First-principles data

When CaMgMo2N6 (space group No. 1) (under biaxial strain of -1% in the (010) plane) is calculated with PBEsol (remark: doubtful: it relaxed to a cell whose proportions differ from the given one's by over 8%), the volume is 14 Å³ per atom.
When Hf3NbZn8 (space group No. 156) is calculated with PET-OMat-S (machine-learned potential), the energy of formation is -0.2 eV per atom.
We ran HSE06 on Ni4AgSe8 (space group No. 216) (uniaxial strain ε = +0.8% along [111]) and found that its volume is 20 Å³ per atom.
We ran PBEsol on Ni2Se3 (space group R-3) and found that its volume is 17 Å³ per atom.
When Ga6TeSe2S3 (space group No. 156) (uniaxial strain ε = +1% along [1-100]) is calculated with BEEF-vdW (remark: doubtful: the cells may differ in a second way, such as a distortion that only some of them made, so their differences needn't come from the stated change), the energy relative to the unstrained cell is 0.355 meV/atom.
When L10 TiIr (uniaxial strain ε = +1.6% along [110]) is calculated with MN15-L, the density of states within about 0.2 eV of the Fermi level is 0.921 states/eV per atom and the mean Fermi velocity is 4.387 10⁵ m/s.
We ran HSE06 on Ba3Mg2Cu2As4 (space group No. 164) and found that its energy of formation is -1.0 eV per atom.
We ran MACE-MPA-0 (machine-learned potential) on Cu2CdGeTe4 (space group No. 40) and found that its bulk modulus is 38 GPa.
When In4AlP4Sb (space group No. 44) is calculated with HSEsol, the computed band gap is 0.9 eV.
We ran SevenNet-l3i5 (machine-learned potential) on YTiPd6 (space group No. 25) and found that its energy of formation is -0.7 eV per atom.
When In3GaAl3P7 (space group No. 160) is calculated with GFN1-xTB (tight binding), the volume is 24 Å³ per atom.
We ran LDA on TaNi2B4 (space group No. 71) and found that its density of states within about 0.2 eV of the Fermi level is 0.390 states/eV per atom.